ωB97M-V/SMD//B3LYP-D4 with no outer waters run on MoO2(C7H4O3)(OH)(H2O)⁻ (aq), distorted octahedral, singlet, ligand bound by 1 carboxyl O and 1 phenolic O; ligand, in any protonation state: salicylate finished: E_HOMO = -8.392 eV, ε_LUMO (orbital may be diffuse) = 0.032 eV, solvation free energy (continuum model) = -272.3 kJ/mol, dipole moment relative to the centre of mass = 13.12 D
ωB97M-V/SMD//B3LYP-D4 with no outer waters run on aqueous [In(CH2N5)2(OH)(H2O)3], distorted octahedral, singlet, ligand bound by 2 ring N; ligand, in any protonation state: 5-aminotetrazolate finished: E_HOMO = -8.794 eV, ε_LUMO (orbital may be diffuse) = 0.415 eV, solvation free energy (continuum model) = -197.3 kJ/mol, molecular electric dipole moment = 5.58 D